DFT results

Compound & Symmetry & Case & Method & Energy of formation [eV] \\
\hline
orthorhombic Ti6WRh5 & Cmmm & neutral titanium-site vacancy, Ti-rich & DFT (r2SCAN) & 2.0 \\
RbPtSi & Cmce & neutral Pt vacancy, Pt-rich & DFT (r2SCAN) & 3.1 \\
tetragonal Mn5ZnGa4 & P4/mmm & neutral manganese-site vacancy, Mn-rich & DFT (r2SCAN) & 0.9 \\
orthorhombic BiTiNbO6 & Pna2_1 & neutral oxygen-site vacancy, O-rich & r2SCAN+U & 5.0 \\
rhombohedral Hg3Al2Se6 & R3 & neutral selenium-site vacancy, Se-rich & DFT (r2SCAN) & 0.4 \\
orthorhombic AlMoO4 & Cmmm & neutral molybdenum-site vacancy, Mo-rich & r2SCAN+U & 7.5 \\
orthorhombic BaTm2Te4 & Pnma & neutral tellurium-site vacancy, Te-rich & r2SCAN+rVV10 & 4.0 \\
Ba2LaBiO6 & C2/m & neutral O vacancy, O-rich & DFT (r2SCAN) & 2.9 \\